Computed values

Q: What does DFT (PBEsol) give for F diffusion in the Ru bulk (remark: the same calculation in r2SCAN missed its lab check)?
A: The activation energy for interstitial F migration is 0.45 eV.